Calculated properties

Calculations on F trapped at a vacancy of Ti in RuTi in Pm-3m (F next to 1 Ru and 4 Ti, one Ru atom moved from its own site to a site of Ti, including the vacancy's formation, F taken from F2 gas, removed Ti referred to the pure element) with r2SCAN+rVV10 on rescaled r2SCAN geometries (remark: not checked against measurements) yield a dissolution energy neglecting zero-point vibrations of 2.24 eV and a solution energy including r2SCAN zero-point energy of 2.27 eV.
With RPBE on r2SCAN geometries, we obtain for a Ge-on-Mo substitution (Ge_Mo) in Mo2N (dimolybdenum nitride) in I41/amd (remark: not checked against measurements; the host's order may not be its lowest; the perfect host can distort, which makes this less sure; may not be converged with the cell's size) a Ge impurity formation energy, referenced to bulk Ge and bulk Mo of 1.21 eV.
With r2SCAN meta-GGA, we obtain for the Zn interstitial (Zn_i) in AlCTi2 in P63/mmc (remark: not checked against measurements) a solution energy of Zn relative to bulk Zn of 0.44 eV.
With r2SCAN+rVV10 on rescaled r2SCAN geometries, we obtain for one Br atom captured by the Ru monovacancy in Al3Ru2 in I4/mmm (4 Ru and 5 Al neighbouring Br, after migration of one Al from its own sublattice to that of Ru, energy to create the vacancy included, Br supplied by HBr liberating H2, Ru removed to a pure Ru reservoir) (remark: not checked against measurements) a dissolution energy neglecting zero-point vibrations of 4.75 eV and a solution energy including r2SCAN zero-point energy of 4.76 eV.
With r2SCAN+rVV10 on r2SCAN geometries, we obtain for an isolated La atom dissolved interstitially in an amorphous Si-rich SiN:H dielectric (H atomic fraction 13%) (total charge +1, EF halfway between the band edges, sample mean over cells with the metal at each cell's lowest-energy site) (remark: not checked against measurements; the glass is a bond-switching model) a solution energy relative to bulk La of -1.70 eV and a solution energy relative to a free lanthanum atom of -5.92 eV.
With r2SCAN+rVV10 on rescaled r2SCAN geometries, we obtain for Br trapped at a vacancy of Ta in TaN in P-6m2 (Br next to 6 N and 7 Ta, including the vacancy's formation, Br taken from HBr with release of H2, removed Ta referred to the pure element) (remark: not checked against measurements) a dissolution energy neglecting zero-point vibrations of 8.56 eV and a solution energy including r2SCAN zero-point energy of 8.57 eV.
Calculations on a La-on-Nb substitution (La_Nb) in NbB2 (niobium diboride) in P6/mmm with RPBE on r2SCAN geometries (remark: not checked against measurements) yield a La impurity formation energy, referenced to bulk La and bulk Nb of 3.68 eV.
Calculations on a Cu-on-Si substitution (Cu_Si) in NbSi2 (niobium disilicide) in P6222 with r2SCAN meta-GGA (remark: not checked against measurements) yield a Cu impurity formation energy, referenced to bulk Cu and bulk Si of 1.16 eV.
Calculations on Ir on Mo's site in Mo3Si in Pm-3n (rich limits set by the pure elements or spontaneous vacancies, ignoring other compounds) with optB86b-vdW on r2SCAN geometries (remark: not checked against measurements) yield a defect formation energy of dissolved Ir, Mo-rich chemical potentials, bulk Ir reference of 0.87 eV and a defect formation energy of dissolved Ir, Si-rich chemical potentials, bulk Ir reference of 0.46 eV.
Calculations on Y interstitial in a-HfO2 (total charge +3, EF halfway between the band edges, sample mean over cells with the metal at each cell's lowest-energy site) with DD-PBE0 on r2SCAN geometries (remark: not checked against measurements; a learned potential made the glass; the glass settled further in some cells) yield a solution energy relative to a free yttrium atom of -9.31 eV.
With RPBE on r2SCAN geometries, we obtain for an Ir-on-C substitution (Ir_C) in TiC (titanium monocarbide) in Fm-3m (Δμi ≤ 0 and vacancy E_f ≥ 0 as the only bounds on the rich limits, no limits from other compounds) (remark: not checked against measurements) a defect formation energy of dissolved Ir, Ti-rich chemical potentials, bulk Ir reference of 4.95 eV and a defect formation energy of dissolved Ir, C-rich chemical potentials, bulk Ir reference of 5.45 eV.
Calculations on Nb interstitial in a-W50Si20N30 (largest-void insertion with ionic relaxation, mean of the per-site values) with r2SCAN meta-GGA (remark: not checked against measurements; a learned potential made the glass; an estimate, as the glass settled further at some sites) yield a solution energy relative to bulk Nb of -0.60 eV.
With RPBE on rescaled r2SCAN geometries, we obtain for one F atom captured by the W monovacancy in W2C (tungsten semicarbide) in P-31m (F with 3 W and 1 C neighbors, incl. W vacancy formation, μ_F from HF with H2 as product, μ_W from pure W) (remark: not checked against measurements) a dissolution energy neglecting zero-point vibrations of 2.79 eV and a solution energy including r2SCAN zero-point energy of 2.74 eV.
Calculations on Zn on N's site in Nb2N in P-31m (the lowest of the inequivalent sites, rich limits set by the pure elements or spontaneous vacancies, ignoring other compounds) with PBEsol on r2SCAN geometries (remark: not checked against measurements) yield a defect formation energy of dissolved Zn, Nb-rich chemical potentials, bulk Zn reference of 3.41 eV and a defect formation energy of dissolved Zn, N-rich chemical potentials, bulk Zn reference of 6.63 eV.
With RPBE on r2SCAN geometries, we obtain for the Os interstitial (Os_i) in RhSi (rhodium monosilicide) in Pnma (remark: not checked against measurements; it pushes an atom of Rh off its site) a solution energy of Os relative to bulk Os of 3.35 eV.
Calculations on a single extra Co atom in B- and P-containing silicate glass (BPSG) with 3 B and 2 P per 14 Si (total charge +2, EF halfway between the band edges, sample mean over cells with the metal at each cell's lowest-energy site) with PBEsol on r2SCAN geometries (remark: not checked against measurements; the glass is a bond-switching model) yield a solution energy relative to bulk Co of 3.99 eV and a solution energy relative to a free cobalt atom of -1.83 eV.
With r2SCAN+rVV10 on r2SCAN geometries, we obtain for a single Co interstitial in amorphous sp² BN (total cell charge 0, mean over cells of the lowest-energy site) (remark: not checked against measurements; the glass is a bond-switching model; the glass settled further in some cells; charge or spin leaves the guest in some cells; an electronic state is unsure) a solution energy relative to bulk Co of 1.54 eV and a solution energy relative to a free cobalt atom of -3.35 eV.
With PBEsol on r2SCAN geometries, we obtain for Bi on Ti's site in TiAl3 in I4/mmm (remark: not checked against measurements) a Bi impurity formation energy, referenced to bulk Bi and bulk Ti of 3.83 eV.
Calculations on an additional Co atom in organosilicate glass (SiCOH) containing one CH3 group for every three Si (total charge +1, EF halfway between the band edges, sample mean over cells with the metal at each cell's lowest-energy site) with PBEsol on r2SCAN geometries (remark: not checked against measurements; the glass is a bond-switching model) yield a solution energy relative to bulk Co of 3.68 eV and a solution energy relative to a free cobalt atom of -2.14 eV.
With PBEsol on r2SCAN geometries, we obtain for Re interstitial in a-W36Si14N50 (largest-void insertion with ionic relaxation, mean of the per-site values) (remark: not checked against measurements; a learned potential made the glass; the glass settled further at some sites) a solution energy relative to bulk Re of 1.08 eV.
Calculations on Ga on N's site in Ti2AlN in P63/mmc with optB86b-vdW on r2SCAN geometries (remark: not checked against measurements) yield a Ga impurity formation energy, referenced to bulk Ga and N2 of 7.02 eV.
Calculations on Mg_i in a-SiOCN:H (11% H) (total charge +1, EF halfway between the band edges, sample mean over cells with the metal at each cell's lowest-energy site) with DD-PBE0 on r2SCAN geometries (remark: not checked against measurements; the glass is a bond-switching model; charge or spin leaves the guest in some cells; the glass settled further in some cells) yield a solution energy relative to a free magnesium atom of -1.40 eV.
Calculations on a single Nb atom inserted into an amorphous SiCN:H network with 39 at.% H (total charge +1, EF halfway between the band edges, sample mean over cells with the metal at each cell's lowest-energy site) with DD-PBE0 on r2SCAN geometries (remark: not checked against measurements; the glass is a bond-switching model) yield a solution energy relative to a free niobium atom of -3.67 eV.
With PBE0-D3(BJ) on r2SCAN+rVV10 geometries, we obtain for one Ar atom in vitreous SnO2 (energetically preferred site in one glass model, centered 2.3 Å from the nearest atom of the unperturbed network, closest approach Ar–O at 2.60 Å) (remark: not checked against measurements; a learned potential made the glass) an energy of solution from the gas phase (negative if energetically favourable) of 1.14 eV.